Simulation summary

When copper incorporated on the ruthenium sublattice (Cu_Ru) in Ru₃Ir (space group P6₃/mmc, no. 194) (1-in-18 replacement) is calculated with DFT (LDA) (remark: doubtful: it includes the strain energy of another functional's geometry), the substitution energy is 0.95 eV. We ran DFT-PBEsol on Ru4FeAl5 (space group P4/mmm) and found that its formation energy is -0.57 eV per atom. We ran GAM on the (1 0 0) face of HfNbAg (space group P4/nmm, no. 129) (8.5 Å thick film) and found that its work function is 3.56 eV. We ran PET-MAD-S 1.6 (machine-learned potential) on Ca₃Ag₆Sn₅Si (space group Fmm2, no. 42) and found that its shear modulus (Hill average) is 18.40 GPa, its Young's modulus (Hill average) is 50.02 GPa, its highest zone-centre vibration of the computed cell is 320.4 cm⁻¹, its energy of mixing from CaAg2Si2 and CaAg2Sn2 in the I4/mmm structure is 11.63 meV/atom, its Poisson's ratio (Hill average) is 0.359 and its longitudinal speed of sound in a polycrystal is 3.589 km/s. When the (1 1 0) face of W₄Rh₅Zn (space group P4/mmm, no. 123) (7.8 Å thick film) is calculated with HISS, the work function is 4.68 eV. We ran vdW-DF3-opt2 on the (1 1 0) face of SnGe₂ (space group Imma, no. 74) (slab thickness 6.0 Å, H-passivated) and found that its electron affinity is 3.36 eV. We ran DFT-HSE06 on CaY₂Au₂ZnIn₃ (space group Imm2, no. 44) and found that its calculated band gap is 0.00 eV. When the (1 0 1) face of ordered Zr₂Ge₀.₅Si₀.₅ (space group P4/mcc, no. 124) (8.3 Å thick film) is calculated with DFT-PBEsol, the surface energy is 2.13 J/m². We ran DFT-r2SCAN on silicon incorporated on the tellurium sublattice (Si_Te) (3-fold site) in α-antimony(III) telluride (8.33% Si doping) and found that its calculated gap between filled and empty levels is 0.000 eV. We ran DFT-r2SCAN on ordered Hf₂.₅Zr₀.₅CP (space group Amm2, no. 38) and found that its density of states within about 0.4 eV of the Fermi level is 0.348 states/eV per atom and its energy of mixing from Zr3CP and Hf3CP in the Cmcm structure is 6.789 meV/atom. When Ni₈CuAu (space group C2/m, no. 12) is calculated with PET-OMat-S (machine-learned potential), the volume is 11.6 Å³ per atom. We ran DFT-PBEsol on the (11-20) surface of Zr2Mo2C3 (space group R3m) (4.7 Å film) and found that its density of states within about 0.2 eV of the Fermi level is 0.578 states/eV per atom. When ordered Mg₀.₅Cd₀.₅O (space group Pmmn, no. 59) is calculated with DFT-HSE06, the volume is 11.2 Å³ per atom. When bismuth incorporated on the cobalt sublattice (Bi_Co) in full-Heusler Co₂MnGa (1-in-16 replacement) is calculated with SOGGA (remark: doubtful: it includes the strain energy of another functional's geometry), the substitution energy is 4.14 eV. When a neutral bromine vacancy (V_Br) in BaCa₂Br₆ (space group P-31m, no. 162) (27-atom cell, μ_i = μ_i(pure element)) is calculated with DFT-HSE06, the formation energy is 4.32 eV. We ran DFT (LDA) on the (1 0 1) face of θ-Al₂Cu (space group I4/mcm, no. 140) (3.8 Å thick film) and found that its work function is 4.64 eV.